DFT results

We ran DD-PBE0 on HSE06 geometries on Ag at an interstitial site (Ag_i) in corundum (Al2O3) (charge 0, spin 1/2, about C3 symmetry, nucleus: O with 4 Al at 1.78 to 2.10 Å, 1.78 Å from the atom with the most spin, mean of 3 alike) (remark: this charge is never the stable one) and found that its isotropic ¹⁷O hyperfine coupling a is -32.6 MHz, its axial ¹⁷O hyperfine coupling b (A∥ = a + 2b) is -3.30 MHz, its quadrupole coupling eQVzz/h of ¹⁷O is 2.88 MHz and its net spin on the atom (in its Voronoi cell) is 0.021 electrons.
When F on O's site next to Ge on Zr's site in monoclinic ZrO2 [P21/c] (charge 0, spin 1/2, on the O site with 3 Zr at a mean 2.09 Å, about C1 symmetry, nucleus: O with 3 Zr at 2.11 to 2.19 Å, 2.43 Å from the atom with the most spin) is calculated with HSE06 (remark: this charge is never the stable one), the isotropic ¹⁷O hyperfine coupling a is -33.2 MHz, the axial ¹⁷O hyperfine coupling b (A∥ = a + 2b) is -7.68 MHz, the quadrupole coupling eQVzz/h of ¹⁷O is -0.32 MHz, the field-gradient asymmetry η is 0.74, the net spin on the atom (in its Voronoi cell) is 0.057 electrons and the net s spin on the atom (in its PAW sphere) is 0.004 electrons.